First-principles data

formula  case  theory  remark  difference in vacancy-mediated diffusion activation energy from Ir self-diffusion, taken as barrier difference less vacancy binding energy [eV]
amorphous Ir$_{45}$Ta$_{55}$ with one Ir atom replaced by Pd  mean across local environments, one per site  PBEsol on r2SCAN geometries  the same calculation in r2SCAN missed its lab check; a learned potential made the glass; only 2 sites gave a value; sites were chosen for an easy hop of the host's atom  -0.18
amorphous Ir$_{45}$Ta$_{55}$ with one Ir atom replaced by Au  mean across local environments, one per site  RPBE on r2SCAN geometries  the same calculation in r2SCAN missed its lab check; a learned potential made the glass; only 2 sites gave a value; sites were chosen for an easy hop of the host's atom  -0.42
Mg on Ir's site in amorphous Ir45Ta55  mean over sites  RPBE on r2SCAN geometries  the same calculation in r2SCAN missed its lab check; a learned potential made the glass; only 1 site gave a value; sites were chosen for an easy hop of the host's atom  0.00
Be on Ir's site in amorphous Ir45Ta55  mean over sites  RPBE on r2SCAN geometries  the same calculation in r2SCAN missed its lab check; a learned potential made the glass; only 2 sites gave a value; sites were chosen for an easy hop of the host's atom  0.35